| crystal | space group | functional | result |
|---|---|---|---|
| RbKBi(BO₃)(CO₃) | R3̄m | r²SCAN+rVV10 | electron effective mass 0.63 electron masses |
| V₁₂Al₃C₈ | P6₃/mcm | r²SCAN | density 5.28 g/cm³; energy above competing phases -12 meV/atom; cohesive energy 6.19 eV/atom; states at Fermi level 0.45 per eV per atom |
| Sc₂Co₃Ga (101̄2) | P3̄m1 | r²SCAN | surface energy 1.62 J/m² |
| Zn₂PH₂F₃ | Pmmn | HSE06 | magnetic moment 0.00 μB per atom |
| La2CuScO6 | P21/c | HSE06 | theoretical least direct gap 2.74 eV |
| Pb₂₆BeS₂₇ | I4/mmm | r²SCAN+rVV10 | density 7.44 g/cm³; energy above competing phases 49 meV/atom; cohesive energy 3.73 eV/atom |
| AsSe₂ | C2 | optB86b-vdW | formation energy -0.08 eV per atom |
| ordered Hf₁.₅Ti₀.₅N (010) | Amm2 | r²SCAN | work function 3.61 eV |
| ScMoB₄ | Pbam | HSE06 | theoretical band gap 0.45 eV |
| Hf₂Zr₅B₄N₄ | P3m1 | r²SCAN | formation energy -1.44 eV per atom |
| Lu₂₇In₇ZrN₃₅ (101̄4) | R3 | r²SCAN | surface energy 1.76 J/m² |
| NbRh₃Pd₂ | R3m | r²SCAN | formation energy -0.37 eV per atom |